Simulation summary

hexagonal ZnTe (space group No. 186), wavelength: 248 by HSE06 with independent particles, at long wavelengths => static refractive index (HSE06, independent-particle approximation) 2.63, long-wavelength birefringence in the independent-particle approximation with HSE06 bands 0.026 [measured: ZnTe (F-43m): refractive index 2.79 (at 1000 nm, 298 K)]
Fe5Ga2Si (space group C2/m), (010) surface by DFT (r2SCAN) => surface energy γ 1.7 J/m^2
InGeTe (space group No. 166), temperature: 300, grain: 1 by Boltzmann equation in r²SCAN+rVV10 => r2SCAN Boltzmann-equation mean phonon linewidth relative to frequency at 300 K 0.55 %, off-diagonal fraction κOD/κL at 300 K (BTE, r2SCAN) 0.30 %
InAlO3 (space group No. 194), carriers: holes, level: amset, length: 16, thickness: 5, oxide: 1, gates: 2, supply: 0.7, off: -8 by DEVSIM, from AMSET on r²SCAN's bands => on-state current of the p-type transistor 395 μA/μm
Na2Ti6O13 (space group C2/m), (010) surface by DFT (r2SCAN) => surface energy γ 0.9 J/m^2
orthorhombic Ba2In2O5 by DD-r²SCANH with spin-orbit coupling => DD-r2SCANH minimum direct gap minus fundamental gap 0.00 eV
In3Se4 (space group No. 166), wavelength: 633, thickness: 10 by r²SCAN, from the optical spectrum => plasma frequency ωp of the free electrons 3.31 eV
HfZr3O (space group No. 2) by DFT (r2SCAN) => root mean square Fermi velocity 2.87 10⁵ m/s, intraband plasma frequency for a-axis polarisation 2.23 eV, plasma frequency ωp along b 2.04 eV, plasma frequency for light polarized along c 2.27 eV
Mg2HgZnS4 (space group No. 121) by hybrid DFT (HSE06) => ω_max(Γ) in HSE06 without LO-TO splitting 345 cm^-1, HSE06 IIR of the most intense line 814 km/mol per formula unit, total IR intensity per unit volume (HSE06) 15.45 km/mol per Å³, HSE06 intensity of the strongest IR band as a share of the total IR intensity 29 %
Ag2SnF8 (space group C2/m) by r²SCAN+rVV10 => maximum local moment m_max 0.54 μ_B, μ0M 0.00 T, ferromagnetic stabilization energy relative to the lowest competing magnetic order -4 meV per magnetic atom
Sr2AlTaO6 (space group No. 123) by r²SCAN0 => total magnetic moment per atom 0.0 μ_B/atom
Ti2NbAl (space group Cmcm) by DFT (r2SCAN) => r2SCAN square-wire resistivity ρ (w = 8 nm, T = 300 K, any SOC correction included) 73.3 μΩ·cm, electron Drude lifetime τD at T = 300 K from r2SCAN, with spin–orbit correction if any 9.3 fs, r2SCAN Ziman electron-phonon resistivity at 77 K, SOC-corrected where applicable 8.32 μΩ·cm, ħω_p (r2SCAN, incl. any SOC correction) 2.82 eV, phonon-limited TCR at 300 K 0.376 % per K, resistivity along the most resistive direction divided by that along the least resistive (r²SCAN, any spin-orbit correction included) 1.41